Calculated properties

α-cristobalite SiO2(101) with 4.9 single silanols per nm², band of the Si-O stretch of OH bonded to Al and Si (one mode per cell) at the reacting site before the step Al-O-H* + HfCl4 → Al-O-HfCl3* + HCl (earlier: AlMe3 monomer binds at O-H and loses Me as CH4, then H2O replaces the grafted group's Me with OH, releasing CH4 (twice)), 1.6 nm² cell by rev-vdW-DF2 (remark: such values missed their lab check in r2SCAN+rVV10; less sure, as it couples to atoms that were held) → harmonic frequency ω 795 cm⁻¹